Formula & System & Functional & Adsorption energy of whole N2 by a learned potential, which relaxed the structures [eV] \\
\hline
NbO-type WN & (100) surface & PET-MAD & -1.06 \\